Relaxed structures from a DFT study of an O vacancy near the interface of GeO2 on Ge(001)

They can include metastable forms and reference structures, such as a clean host or a free molecule. Learned potentials proposed many of the starting structures, and made any amorphous part.

A periodic cell (Ge124H6O62, charge +1, net moment 1 μB), relaxed in r2SCAN:
192
Lattice="11.3532 0 0 0 11.3532 0 0.4811 -0.3806 28.5721" pbc="T T T"
O 4.993 4.743 0.012
O 1.301 0.797 0.135
H 4.301 9.417 0.055
O 5.784 0.606 0.599
O 8.572 8.246 0.712
O 3.137 2.772 0.803
H 11.121 5.414 0.968
Ge 7.242 1.37 1.345
Ge 2.052 7.489 1.321
Ge 9.736 9.481 1.284
Ge 7.369 7.111 1.415
Ge 1.968 1.639 1.547
Ge 4.266 4.004 1.45
Ge 3.856 9.24 1.496
Ge 10.172 4.369 1.554
Ge 0.18 8.426 2.644
Ge 2.953 5.63 2.713
Ge 8.6 11.174 2.67
Ge 0.166 2.771 2.791
Ge 5.906 2.808 2.817
Ge 5.733 8.342 2.78
Ge 3.06 11.197 2.798
Ge 8.646 5.639 2.917
Ge 10.06 1.268 4.103
Ge 4.513 1.278 4.191
Ge 1.558 4.219 4.196
Ge 4.402 6.912 4.24
Ge 10.156 7.054 4.202
Ge 7.175 9.828 4.155
Ge 1.501 9.882 4.175
Ge 7.249 4.197 4.291
Ge 3.024 2.745 5.545
Ge 8.691 2.711 5.59
Ge 0.163 5.605 5.646
Ge 2.959 8.416 5.569
Ge 8.669 8.459 5.567
Ge 0.102 11.269 5.61
Ge 5.808 5.563 5.701
Ge 5.862 11.244 5.662
Ge 1.567 1.349 6.974
Ge 10.093 4.152 7.022
Ge 7.263 7.036 7.013
Ge 4.388 9.826 7.016
Ge 10.053 9.854 7.049
Ge 7.283 1.319 7.055
Ge 4.393 4.125 7.07
Ge 1.581 7.012 7.054
Ge 2.969 -0.082 8.402
Ge 0.174 2.751 8.438
Ge 8.663 5.592 8.413
Ge 5.833 8.43 8.443
Ge 11.491 8.424 8.447
Ge 8.672 -0.084 8.498
Ge 5.84 2.724 8.462
Ge 2.989 5.579 8.476
Ge 7.257 4.188 9.845
Ge 1.575 9.849 9.84
Ge 4.386 1.313 9.852
Ge 10.122 1.336 9.884
Ge 1.568 4.155 9.897
Ge 4.433 7.003 9.877
Ge 10.066 6.994 9.864
Ge 7.228 9.849 9.898
Ge 5.767 -0.097 11.292
Ge 11.535 -0.111 11.287
Ge 3.008 2.733 11.309
Ge 8.698 2.801 11.251
Ge 5.837 5.569 11.295
Ge 11.486 5.584 11.286
Ge 8.656 8.416 11.3
Ge 3.012 8.454 11.264
Ge 7.201 1.407 12.585
Ge 1.58 7.028 12.641
Ge 1.618 1.267 12.725
Ge 4.414 4.173 12.742
Ge 10.095 4.176 12.746
Ge 7.223 6.999 12.725
Ge 10.11 9.832 12.704
Ge 4.375 9.851 12.778
Ge 8.6 -0.022 13.928
Ge 5.853 2.745 14.146
Ge 11.561 2.696 14.086
Ge 2.958 5.628 14.093
Ge 11.582 8.409 14.133
Ge 8.669 5.63 14.15
Ge 5.779 8.397 14.164
Ge 2.981 -0.108 14.287
Ge 10.058 1.266 15.391
Ge 7.28 9.887 15.383
Ge 1.615 4.138 15.489
Ge 4.519 1.281 15.646
Ge 7.253 4.204 15.563
Ge 10.169 6.99 15.555
Ge 4.268 7.051 15.627
Ge 1.554 9.782 15.759
Ge 9.161 8.959 16.597
Ge 10.886 10.784 16.748
Ge 8.945 2.927 16.771
Ge 3.347 3.058 16.889
Ge 11.344 5.291 16.878
Ge 5.631 5.492 16.889
Ge 5.976 -0.191 16.976
O 10.104 4.117 17.349
Ge 2.959 8.4 17.328
O 4.489 4.275 17.531
H 6.879 0.672 17.857
H 0.603 5.657 18.206
O 6.352 6.499 18.181
O 8.447 8.794 18.227
O 8.439 2.23 18.332
O 10.82 0.153 18.398
O 2.62 2.424 18.394
Ge 4.657 9.763 18.509
O 2.136 7.351 18.597
O 10.692 7.383 19.422
O 3.827 11.028 19.453
O 6.682 3.982 19.571
O 1.123 9.632 19.619
Ge 9.23 8.335 19.712
O 5.541 8.8 19.727
Ge 8.203 3.119 19.799
Ge 6.359 7.252 19.761
Ge 0.989 7.9 19.813
Ge 11.125 10.703 19.905
Ge 2.61 3.066 20.002
O 9.553 4.136 20.232
O 1.036 3.745 20.304
O 3.767 4.335 20.301
O 7.96 7.447 20.493
O 9.775 9.78 20.56
Ge 5.449 4.499 20.728
O 11.665 0.547 21.034
O 5.596 6.215 20.959
Ge 3.899 0.305 21.058
O 8.001 1.963 21.102
O 2.968 1.803 21.175
Ge 10.943 3.899 21.257
O 5.564 0.676 21.449
O 1.298 7.524 21.5
Ge 6.556 1.958 22.068
O 5.763 3.517 22.158
O 11.009 5.309 22.241
O 3.214 10.549 22.2
O 10.67 2.679 22.472
Ge 11.159 1.029 22.615
Ge 0.552 6.656 22.83
H 3.359 2.418 22.894
O 9.866 0.024 23.221
O 7.109 1.582 23.692
O 10.558 7.448 23.689
O 3.481 8.438 23.834
O 1.003 0.868 23.894
O 3.5 2.31 23.851
O 1.849 6.194 23.923
Ge 3.603 10.18 23.884
O 5.335 10.609 24.107
O 7.866 5.985 24.183
O 4.786 5.95 24.293
Ge 3.31 6.898 24.613
Ge 6.527 0.322 24.694
Ge 1.996 2.088 24.698
O 1.049 3.542 24.84
Ge 9.42 6.638 24.774
Ge 9.706 -0.153 24.943
O 6.299 8.181 24.889
O 7.973 10.476 24.909
Ge 6.335 6.41 24.979
O 10.239 5.321 25.525
O 10.65 9.87 25.49
H 9.656 1.098 25.786
Ge 7.527 8.928 25.843
O 8.904 7.873 25.974
Ge 11.466 4.253 26.13
O 6.401 0.92 26.317
O 2.483 1.52 26.26
O 3.147 6.971 26.354
O 1.781 10.031 26.59
O 6.397 6.142 26.702
O 10.593 2.931 26.901
O 11.773 7.643 26.949
Ge 11.541 9.368 26.91
Ge 2.599 0.083 27.219
O 1.207 5.03 27.254
O 6.898 9.625 27.308
O 4.239 10.834 27.296
Ge 1.823 6.676 27.492
Ge 5.936 -0.249 27.551
O 8.146 4.146 27.579
Ge 6.924 5.285 28.144
Ge 9.432 3.14 28.238
O 10.708 9.916 28.339
O 8.692 1.551 28.527

A periodic cell (Ge124H6O62), relaxed in r2SCAN:
192
Lattice="11.3532 0 0 0 11.3532 0 0.4811 -0.3806 28.5721" pbc="T T T"
O 1.295 0.983 0.032
O 4.941 4.883 0.089
H 4.284 9.252 0.11
O 5.709 0.53 0.537
O 3.114 2.848 0.838
O 8.594 8.244 0.806
H 11.073 5.405 0.932
Ge 7.122 1.349 1.265
Ge 1.944 7.48 1.283
Ge 9.723 9.501 1.39
Ge 1.946 1.681 1.516
Ge 4.237 4.072 1.497
Ge 10.111 4.374 1.529
Ge 3.79 9.181 1.534
Ge 7.378 7.147 1.555
Ge 2.881 5.663 2.729
Ge 0.143 8.415 2.707
Ge 8.523 11.215 2.662
Ge 0.118 2.778 2.769
Ge 5.863 2.796 2.799
Ge 5.691 8.361 2.848
Ge 3.014 11.196 2.758
Ge 8.654 5.636 2.979
Ge 10.014 1.274 4.092
Ge 4.46 1.276 4.173
Ge 1.506 4.219 4.194
Ge 1.482 9.886 4.184
Ge 7.131 9.863 4.179
Ge 7.22 4.171 4.288
Ge 4.352 6.912 4.267
Ge 10.143 7.045 4.264
Ge 2.976 2.739 5.533
Ge 8.662 2.703 5.6
Ge 2.929 8.423 5.591
Ge 8.627 8.466 5.575
Ge 11.414 11.267 5.6
Ge 5.769 5.538 5.695
Ge 0.142 5.59 5.683
Ge 5.812 11.262 5.672
Ge 1.528 1.341 6.968
Ge 10.059 4.139 7.037
Ge 7.223 7.023 7.004
Ge 4.362 9.826 7.028
Ge 10.023 9.849 7.05
Ge 7.249 1.314 7.064
Ge 4.357 4.105 7.065
Ge 1.561 7.005 7.071
Ge 2.935 -0.086 8.399
Ge 0.143 2.733 8.444
Ge 8.626 5.586 8.41
Ge 5.804 8.417 8.444
Ge 11.459 8.413 8.448
Ge 8.64 -0.098 8.5
Ge 5.806 2.714 8.465
Ge 2.97 5.563 8.479
Ge 7.226 4.176 9.839
Ge 1.551 9.835 9.83
Ge 4.358 1.297 9.851
Ge 10.093 1.317 9.886
Ge 1.546 4.136 9.894
Ge 4.413 6.984 9.877
Ge 10.036 6.98 9.86
Ge 7.207 9.825 9.899
Ge 8.669 2.788 11.242
Ge 2.986 8.436 11.249
Ge 5.747 -0.115 11.283
Ge 11.513 -0.134 11.277
Ge 2.98 2.71 11.31
Ge 5.816 5.549 11.296
Ge 11.459 5.563 11.273
Ge 8.633 8.391 11.307
Ge 7.18 1.391 12.577
Ge 1.551 7.009 12.621
Ge 1.588 1.238 12.722
Ge 4.393 4.147 12.734
Ge 10.075 4.153 12.735
Ge 7.215 6.956 12.731
Ge 10.1 9.808 12.697
Ge 4.358 9.825 12.756
Ge 8.604 -0.029 13.906
Ge 5.833 2.721 14.142
Ge 11.526 2.669 14.079
Ge 2.926 5.604 14.062
Ge 5.765 8.368 14.136
Ge 11.558 8.372 14.13
Ge 8.667 5.587 14.168
Ge 2.962 -0.147 14.263
Ge 7.295 9.854 15.32
Ge 10.035 1.249 15.414
Ge 1.584 4.115 15.459
Ge 4.493 1.242 15.616
Ge 7.258 4.146 15.576
Ge 4.252 7.013 15.581
Ge 10.162 6.951 15.581
Ge 1.548 9.737 15.736
Ge 9.162 8.951 16.574
Ge 10.901 10.761 16.733
Ge 3.318 3.031 16.836
Ge 5.634 5.471 16.831
Ge 8.906 2.858 16.861
Ge 11.321 5.227 16.902
Ge 5.989 11.123 16.889
Ge 2.943 8.325 17.286
O 10.042 4.097 17.376
O 4.527 4.202 17.419
H 6.857 0.622 17.814
O 6.323 6.497 18.126
H 0.606 5.531 18.233
O 8.432 8.864 18.203
O 2.511 2.511 18.335
O 10.872 0.118 18.391
O 8.449 2.136 18.429
Ge 4.674 9.708 18.377
O 2.141 7.234 18.532
O 3.882 11.081 19.203
O 10.662 7.355 19.261
O 1.166 9.511 19.472
O 5.552 8.814 19.649
O 6.951 4.071 19.665
Ge 6.368 7.264 19.703
Ge 0.966 7.788 19.73
Ge 9.243 8.335 19.654
Ge 8.324 2.997 19.943
Ge 11.226 10.617 19.86
Ge 2.707 3.108 19.959
O 3.989 4.26 20.075
O 9.846 3.756 20.299
O 1.27 3.957 20.442
O 7.981 7.424 20.412
O 9.861 9.732 20.535
Ge 5.586 4.507 20.7
Ge 3.941 0.335 20.813
O 5.605 6.233 20.895
O 0.558 0.394 20.98
O 2.962 1.759 21.034
O 5.575 0.708 21.285
O 7.998 1.955 21.312
Ge 11.184 3.791 21.402
O 1.152 7.463 21.434
O 3.242 10.439 21.829
Ge 6.455 1.955 22.152
O 5.769 3.567 22.157
O 10.972 5.22 22.334
Ge 11.681 0.822 22.634
O 11.254 2.495 22.595
Ge 11.732 6.7 22.842
O 10.566 -0.241 23.376
Ge 6.227 7.72 23.404
O 10.394 7.542 23.616
Ge 3.207 10.507 23.55
O 1.887 0.681 23.697
O 3.502 2.887 23.718
O 6.65 1.575 23.819
O 4.555 6.82 23.843
O 7.638 6.475 23.899
H 3.89 3.726 24
O 1.693 6.413 23.957
O 7.918 10.55 24.148
O 4.694 -0.31 24.223
O 2.553 9.055 24.17
Ge 3.085 7.356 24.533
Ge 6.406 0.008 24.579
Ge 9.188 6.694 24.653
Ge 9.455 -0.16 24.761
Ge 2.294 2.217 24.756
O 0.944 3.264 24.975
O 10.119 5.236 25.113
O 6.169 8.658 25.071
H 9.365 1.238 25.333
O 10.065 10.003 25.875
Ge 11.278 4.302 26.003
O 8.757 7.59 26.131
O 2.971 1.491 26.165
O 6.477 0.39 26.274
O 3.03 7.159 26.29
Ge 7.054 7.992 26.402
O 1.449 10.441 26.399
O 10.417 3.045 26.88
O 11.685 7.854 26.884
Ge 11.36 9.57 26.936
O 6.287 6.535 27.032
O 1.018 5.182 27.061
Ge 2.631 0.104 27.183
Ge 1.68 6.807 27.369
O 4.135 10.6 27.412
O 8.053 4.339 27.617
O 6.842 9.253 27.649
Ge 5.898 10.732 27.568
Ge 9.283 3.234 28.223
Ge 6.867 5.465 28.291
O 8.534 1.649 28.484
O 10.882 9.978 28.567

A periodic cell (Ge124H6O62, charge +1, net moment 1 μB), relaxed in r2SCAN:
192
Lattice="11.3532 0 0 0 11.3532 0 0.4811 -0.3806 28.5721" pbc="T T T"
O 4.908 5.075 0.083
H 4.244 9.273 0.063
O 10.691 10.335 0.107
O 5.763 0.583 0.567
O 3.152 2.936 0.832
O 8.636 8.339 0.781
H 11.068 5.479 0.921
Ge 7.156 1.431 1.276
Ge 1.91 7.521 1.261
Ge 9.786 9.555 1.41
Ge 1.94 1.781 1.455
Ge 4.258 4.181 1.469
Ge 10.094 4.446 1.493
Ge 7.385 7.252 1.484
Ge 3.76 9.224 1.491
Ge 0.109 2.851 2.742
Ge 2.871 5.73 2.729
Ge 2.989 11.254 2.698
Ge 8.555 11.28 2.659
Ge 5.866 2.871 2.79
Ge 0.148 8.435 2.753
Ge 5.685 8.432 2.808
Ge 8.63 5.707 2.937
Ge 4.445 1.326 4.125
Ge 10.034 1.332 4.084
Ge 7.136 9.917 4.148
Ge 1.502 4.269 4.178
Ge 4.365 6.974 4.244
Ge 1.494 9.94 4.172
Ge 7.223 4.236 4.273
Ge 10.123 7.072 4.266
Ge 2.968 2.776 5.524
Ge 5.801 -0.045 5.647
Ge 11.419 -0.044 5.599
Ge 8.664 2.753 5.593
Ge 2.936 8.473 5.587
Ge 8.613 8.505 5.576
Ge 0.132 5.621 5.689
Ge 5.764 5.588 5.69
Ge 1.531 1.372 6.968
Ge 7.244 1.351 7.041
Ge 10.062 4.167 7.042
Ge 7.22 7.056 7.006
Ge 4.369 9.862 7.02
Ge 10.02 9.885 7.038
Ge 4.355 4.14 7.05
Ge 1.562 7.042 7.057
Ge 2.934 -0.064 8.407
Ge 8.622 5.611 8.422
Ge 8.63 -0.071 8.498
Ge 5.8 2.741 8.464
Ge 11.492 2.751 8.457
Ge 2.961 5.588 8.481
Ge 5.798 8.442 8.455
Ge 11.453 8.441 8.451
Ge 7.221 4.192 9.843
Ge 1.549 9.851 9.835
Ge 4.359 1.312 9.851
Ge 10.086 1.331 9.89
Ge 1.543 4.153 9.896
Ge 4.408 6.999 9.883
Ge 10.039 6.998 9.863
Ge 7.206 9.843 9.9
Ge 5.741 -0.108 11.297
Ge 11.502 -0.127 11.296
Ge 2.973 2.716 11.319
Ge 8.658 2.796 11.261
Ge 5.807 5.555 11.316
Ge 11.455 5.573 11.292
Ge 2.975 8.439 11.271
Ge 8.627 8.399 11.318
Ge 7.177 1.385 12.592
Ge 1.554 7 12.648
Ge 1.588 1.24 12.732
Ge 4.388 4.132 12.747
Ge 10.069 4.157 12.75
Ge 7.213 6.96 12.743
Ge 10.096 9.799 12.708
Ge 4.354 9.823 12.768
Ge 8.595 -0.042 13.928
Ge 11.523 2.669 14.101
Ge 2.925 5.575 14.098
Ge 5.817 2.695 14.171
Ge 8.656 5.582 14.199
Ge 5.759 8.36 14.16
Ge 11.547 8.358 14.154
Ge 2.954 -0.153 14.285
Ge 7.283 9.847 15.348
Ge 10.036 1.233 15.417
Ge 1.575 4.095 15.504
Ge 7.236 4.128 15.587
Ge 10.156 6.94 15.614
Ge 4.256 6.986 15.599
Ge 4.49 1.205 15.659
Ge 1.535 9.73 15.743
Ge 9.145 8.94 16.607
Ge 10.89 10.753 16.763
Ge 8.886 2.828 16.859
Ge 3.302 2.988 16.889
Ge 5.62 5.432 16.886
Ge 11.303 5.204 16.952
Ge 5.965 11.062 16.959
Ge 2.911 8.281 17.271
O 10.001 4.083 17.367
O 4.494 4.181 17.452
H 6.824 0.564 17.889
O 6.328 6.359 18.232
O 8.385 8.837 18.219
H 0.555 5.446 18.311
O 10.876 0.111 18.414
O 8.446 2.074 18.408
O 2.545 2.451 18.401
Ge 4.642 9.592 18.417
O 2.068 7.182 18.47
O 3.769 10.931 19.207
O 10.602 7.325 19.255
O 1.126 9.458 19.449
Ge 0.918 7.738 19.696
Ge 9.201 8.321 19.675
O 5.44 8.643 19.709
O 6.991 3.947 19.775
Ge 6.339 7.135 19.803
Ge 11.22 10.588 19.878
Ge 8.372 2.872 19.961
Ge 2.755 3.039 20.031
O 4.05 4.183 20.151
O 9.891 3.645 20.291
O 1.316 3.886 20.506
O 7.954 7.417 20.465
O 9.838 9.718 20.539
Ge 3.931 0.207 20.804
Ge 5.637 4.33 20.836
O 0.585 0.348 20.992
O 5.624 0.521 21.079
O 3.044 1.685 21.093
O 5.714 6.068 21.061
O 8.082 1.758 21.278
Ge 11.204 3.719 21.427
O 1.151 7.372 21.382
O 3.228 10.364 21.867
Ge 6.535 1.624 22.098
O 5.768 3.232 22.205
O 10.959 5.158 22.342
O 11.227 2.422 22.614
Ge 11.712 0.764 22.656
Ge 11.72 6.656 22.803
Ge 6.171 7.755 23.301
O 10.687 10.999 23.443
H 4.181 3.039 23.516
O 10.367 7.542 23.512
Ge 3.156 10.487 23.593
O 1.918 0.705 23.692
O 6.717 1.087 23.702
O 3.277 3.329 23.718
O 1.67 6.389 23.937
O 7.556 6.607 23.938
O 4.572 6.944 23.878
O 2.443 9.025 24.148
O 8.099 10.297 24.228
O 4.62 -0.319 24.278
Ge 3.035 7.362 24.519
Ge 9.164 6.789 24.606
Ge 6.435 10.888 24.605
Ge 2.292 2.323 24.705
Ge 9.5 -0.155 24.76
O 0.861 3.247 24.973
H 9.307 1.3 25.114
O 10.049 5.319 25.108
O 6.131 8.947 25.052
Ge 11.229 4.351 25.953
O 8.77 7.778 26.038
O 3.058 1.604 26.075
O 10.12 10.294 26.126
O 6.548 0.284 26.203
O 3.023 7.137 26.271
Ge 7.072 8.144 26.351
O 1.585 10.487 26.397
O 10.35 3.113 26.836
O 11.71 7.946 26.797
O 6.316 6.644 26.887
O 0.943 5.238 27.034
Ge 11.478 9.674 26.975
Ge 2.696 0.255 27.137
Ge 1.642 6.845 27.327
O 4.17 10.765 27.523
O 7.999 4.411 27.592
Ge 5.939 10.811 27.592
O 6.814 9.276 27.694
Ge 9.25 3.322 28.186
Ge 6.85 5.602 28.203
O 1.775 0.822 28.497
O 8.523 1.733 28.478

A periodic cell (Ge124H6O62, charge +1, net moment 1 μB), relaxed in r2SCAN:
192
Lattice="11.3532 0 0 0 11.3532 0 0.4811 -0.3806 28.5721" pbc="T T T"
O 5.005 4.821 0.118
H 4.352 9.267 0.052
O 5.787 0.575 0.571
O 3.163 2.819 0.836
O 8.585 8.223 0.793
H 11.164 5.414 1.016
Ge 7.214 1.363 1.289
Ge 2.028 7.412 1.271
Ge 9.764 9.473 1.304
Ge 1.971 1.637 1.438
Ge 4.285 4.018 1.517
Ge 10.187 4.346 1.502
Ge 3.863 9.147 1.476
Ge 7.456 7.1 1.645
Ge 8.603 11.185 2.648
Ge 0.202 8.384 2.652
Ge 3.061 11.16 2.701
Ge 0.177 2.74 2.75
Ge 5.925 2.773 2.832
Ge 2.943 5.628 2.754
Ge 5.739 8.344 2.853
Ge 8.751 5.579 3.011
Ge 4.498 1.239 4.149
Ge 10.075 1.251 4.084
Ge 1.53 9.865 4.143
Ge 1.554 4.182 4.187
Ge 7.191 9.849 4.162
Ge 7.271 4.157 4.309
Ge 4.406 6.896 4.274
Ge 10.222 7.031 4.252
Ge 3.028 2.71 5.536
Ge 8.718 2.676 5.607
Ge 2.968 8.409 5.585
Ge 8.684 8.443 5.569
Ge 0.12 11.241 5.59
Ge 5.823 5.532 5.713
Ge 0.208 5.574 5.688
Ge 5.86 11.24 5.665
Ge 1.578 1.315 6.967
Ge 10.114 4.124 7.03
Ge 7.282 7.011 7.01
Ge 4.41 9.805 7.018
Ge 10.076 9.831 7.04
Ge 7.294 1.294 7.058
Ge 4.407 4.087 7.064
Ge 1.617 6.99 7.074
Ge 2.987 -0.108 8.407
Ge 0.192 2.716 8.449
Ge 8.681 5.568 8.421
Ge 5.856 2.697 8.475
Ge 3.021 5.548 8.492
Ge 0.155 8.399 8.459
Ge 5.851 8.401 8.451
Ge 8.69 11.237 8.504
Ge 7.275 4.161 9.845
Ge 1.601 9.819 9.839
Ge 4.402 1.281 9.853
Ge 10.138 1.305 9.888
Ge 1.589 4.123 9.897
Ge 4.461 6.973 9.887
Ge 10.086 6.965 9.865
Ge 7.251 9.813 9.899
Ge 0.212 -0.139 11.292
Ge 5.786 -0.132 11.297
Ge 3.024 2.7 11.321
Ge 8.714 2.774 11.264
Ge 5.862 5.535 11.312
Ge 11.508 5.552 11.296
Ge 3.03 8.42 11.28
Ge 8.677 8.378 11.313
Ge 7.213 1.374 12.583
Ge 1.64 1.238 12.737
Ge 4.433 4.135 12.745
Ge 1.601 6.987 12.654
Ge 7.252 6.956 12.735
Ge 10.153 9.789 12.689
Ge 10.12 4.145 12.755
Ge 4.396 9.819 12.782
Ge 8.645 -0.055 13.896
Ge 11.585 2.673 14.114
Ge 2.977 5.578 14.114
Ge 5.857 2.7 14.162
Ge 8.7 5.59 14.18
Ge 5.797 8.347 14.166
Ge 0.252 8.369 14.151
Ge 3.009 -0.132 14.303
Ge 7.336 9.839 15.315
Ge 10.075 1.226 15.382
Ge 1.647 4.095 15.531
Ge 7.27 4.149 15.559
Ge 4.282 7.006 15.632
Ge 10.201 6.951 15.585
Ge 4.539 1.245 15.683
Ge 1.58 9.758 15.752
Ge 9.183 8.932 16.593
Ge 10.907 10.756 16.749
Ge 8.94 2.857 16.794
Ge 11.367 5.247 16.927
Ge 5.657 5.438 16.888
Ge 6.063 11.104 16.91
Ge 3.354 3.011 16.982
O 10.088 4.086 17.288
Ge 2.984 8.386 17.321
O 4.528 4.23 17.547
H 6.955 0.6 17.813
O 6.408 6.446 18.154
O 8.419 8.816 18.201
O 8.438 2.164 18.346
H 0.575 5.587 18.288
O 10.824 0.159 18.364
Ge 4.759 9.703 18.416
O 2.551 2.465 18.46
O 2.123 7.412 18.601
O 4.047 11.095 19.242
O 10.714 7.503 19.323
O 6.88 4.025 19.642
Ge 6.417 7.197 19.731
Ge 9.238 8.398 19.688
O 5.581 8.736 19.677
O 1.146 9.739 19.676
Ge 8.336 3.044 19.85
Ge 0.99 8.002 19.819
Ge 11.118 10.795 19.924
Ge 2.709 2.913 20.149
O 9.809 3.928 20.108
O 3.974 4.101 20.309
O 8.004 7.452 20.468
O 9.756 9.847 20.531
O 1.27 3.762 20.622
Ge 5.601 4.432 20.792
Ge 4.092 0.177 20.928
O 11.544 0.739 20.971
O 5.656 6.183 20.961
O 2.949 1.481 21.119
O 8.131 1.952 21.193
O 5.707 0.737 21.289
Ge 11.044 3.878 21.342
O 1.251 7.594 21.494
O 3.717 10.067 21.794
Ge 6.656 1.926 22.139
O 10.889 5.432 22.073
O 5.973 3.542 22.248
O 10.711 2.739 22.616
Ge 11.265 1.087 22.664
Ge 0.394 6.749 22.787
Ge 4.574 9.337 23.148
O 10.091 -0.041 23.232
O 3.415 2.864 23.617
O 10.39 7.59 23.562
O 1.312 0.976 23.704
O 7.628 6.539 23.675
Ge 6.027 7.336 23.71
O 7.054 1.503 23.764
O 1.643 6.296 23.929
H 3.926 3.577 24.021
O 4.642 6.194 23.962
O 5.101 10.787 24.016
O 3.219 8.653 24.063
Ge 3.149 6.974 24.549
Ge 6.593 0.061 24.629
Ge 2.111 2.251 24.598
Ge 9.184 6.761 24.564
O 7.956 10.315 24.604
Ge 9.548 -0.303 24.881
O 0.992 3.563 24.868
O 10.019 5.278 25.039
O 6.005 8.293 25.215
O 10.49 9.758 25.559
H 9.516 0.954 25.724
Ge 11.207 4.338 25.927
O 2.813 1.53 26.031
O 8.723 7.616 26.037
O 6.414 0.634 26.272
O 3.062 6.743 26.287
Ge 7.086 8.011 26.539
O 1.705 10.185 26.479
O 10.354 3.025 26.739
Ge 11.528 9.459 26.901
O 11.779 7.74 26.978
Ge 2.663 0.151 27.073
O 0.815 5.114 27.184
O 6.368 6.611 27.294
Ge 1.711 6.621 27.417
O 6.926 9.442 27.544
O 4.196 10.76 27.476
O 8.11 4.352 27.639
Ge 5.939 10.913 27.552
Ge 9.356 3.227 28.175
Ge 6.943 5.409 28.429
O 10.799 9.948 28.426
O 1.782 0.645 28.506
O 8.611 1.652 28.5
